Computed values

LiAl(TeO3)2 (space group P3m1) by DD-RSH-CAM with spin-orbit coupling → calculated difference between the lowest direct and fundamental band gaps (E_dir − Eg) in DD-RSH-CAM 0.10 eV